Simulation summary

CaAlSi (P4/nmm) by GGA-PBEsol -> ρ(300 K) 23.2 μΩ cm
CaMg2Au3 (P4/mmm) by PET-OMat-S (machine-learned potential) (remark: without LO-TO splitting) -> highest phonon wavenumber at q = 0 (without LO–TO splitting) 236 cm⁻¹
YPdAg4 (R3m) by optB86b-vdW -> N(E) within ~0.2 eV of EF 0.543 states/eV per atom
In5PAs2Sb2 (C2/m) by GGA-PBEsol -> cell volume per atom 24.0 Å³ per atom
MnPt2Ga (Fm-3m) by OFR2 -> total magnetic moment per atom 1.04 Bohr magnetons per atom
Au2Te2Se (C2/m) by GGA-PBEsol -> cell volume per atom 23.0 Å³ per atom
ZrSnS2Se2 (Pm), at a pressure of 6 GPa by rVV10 -> cell volume per atom 22.4 Å³ per atom
MgTi2C (P63/mmc) by r²SCAN -> ρ(300 K) 20.1 μΩ cm
MgCaO2 (R-3m) by HSE06+BSE -> real part of the complex refractive index at 589 nm with excitonic effects 1.968
ordered Mg0.6Zn0.1Cd0.3 (Cm) by DFT-LDA -> calculated energy band gap 0.00 eV
Cs2Ta2TeSSe4 (P1), fixed Cs2V2TeSSe4 cell by HSE (remark: doubtful) -> calculated energy band gap 0.65 eV
BeHg6Se5Te2 (R3m) by r²SCAN (remark: without LO-TO splitting) -> highest phonon wavenumber at q = 0 (without LO–TO splitting) 511 cm⁻¹
ZnGaAsS (R3m), +0.75% biaxial strain in the (0001) plane by MACE-MPA-0 (machine-learned potential) -> cell volume per atom 22.4 Å³ per atom
Cs4Sn4Br5Cl7 (Pm) by r²SCAN (remark: doubtful) -> effective mass of electrons 0.83 mₑ
Sc3RuLiAg (I4/mmm) by DFT-LDA (remark: doubtful: it includes the strain energy of another functional's geometry) -> E_mix (ref. Sc3RuAg2 and Sc3RuLi2, both P4/mmm) -41.17 meV atom⁻¹
ordered Hg0.5Mg0.5Se (Pmc21) by GGA-PBEsol -> calculated energy band gap 0.68 eV